[r2SCAN] Mg3AuGa in C2/m: Im ε_inter at ħω = 3 eV = 8.8, Im ε_inter at ħω = 5 eV = 2.9
[r²SCAN+rVV10] SnBi in Imm2: Im ε_inter at ħω = 0.5 eV = 115, Im ε_inter at ħω = 0.75 eV = 71, Im ε_inter at ħω = 1 eV = 62, Im ε_inter at ħω = 1.25 eV = 38, Im ε_inter at ħω = 1.5 eV = 28, Im ε_inter at ħω = 2 eV = 13
[r2SCAN] Ge4 Ir1 Ru3 Y2 in P4̄m2, no. 115: Im ε_inter at ħω = 0.5 eV = 28, Im ε_inter at ħω = 0.75 eV = 29, Im ε_inter at ħω = 1 eV = 18, Im ε_inter at ħω = 1.25 eV = 12, Im ε_inter at ħω = 1.5 eV = 11, Im ε_inter at ħω = 2 eV = 14
[r2SCAN] Ag3 Au1 Y4 in P4/mmm, no. 123: Im ε_inter at ħω = 3 eV = 5.4, Im ε_inter at ħω = 5 eV = 5.3
[r2SCAN] Ti5VZn2 in I4/mmm: Im ε_inter at ħω = 0.5 eV = 60, Im ε_inter at ħω = 0.75 eV = 42, Im ε_inter at ħω = 1 eV = 33, Im ε_inter at ħω = 1.25 eV = 26, Im ε_inter at ħω = 1.5 eV = 21, Im ε_inter at ħω = 2 eV = 20
[r2SCAN] Nb1 Ni2 Si4 Ti1 in P4mm, no. 99: Im ε_inter at ħω = 0.5 eV = 62, Im ε_inter at ħω = 0.75 eV = 45, Im ε_inter at ħω = 1 eV = 30, Im ε_inter at ħω = 1.25 eV = 22, Im ε_inter at ħω = 1.5 eV = 19, Im ε_inter at ħω = 2 eV = 20
[r2SCAN] Hf6 Ni1 Sn2 in P6̄2m, no. 189: Im ε_inter at ħω = 3 eV = 12, Im ε_inter at ħω = 5 eV = 8.7
[r2SCAN] Cd1 Hg1 Sr1 in P6̄m2, no. 187: Im ε_inter at ħω = 0.5 eV = 66, Im ε_inter at ħω = 0.75 eV = 23, Im ε_inter at ħω = 1 eV = 26, Im ε_inter at ħω = 1.25 eV = 26, Im ε_inter at ħω = 1.5 eV = 20, Im ε_inter at ħω = 2 eV = 9.5